An In atom (bonded to 6 O; 3.85 Å from the defect) at an O vacancy holding one H (charge -1; as H on metal; the missing O was bonded to 2 In and 1 Ga; nearest metals Ga at 1.5 Å, In at 1.8 Å, In at 2.3 Å, Zn at 3.1 Å and Zn at 3.2 Å) in a-InGaZnO4 obtained at a quenching rate of 3 K ps⁻¹ was studied in LAK on r²SCAN geometries (remark: such values missed their lab check, which had only other elements; a learned potential made the glass; it may ionize in a larger cell; metals trap two of the electrons, and in HSE06 such forms are almost never as stable as charge +1), where its quadrupole coupling C_Q of ¹¹⁵In equals -193 MHz.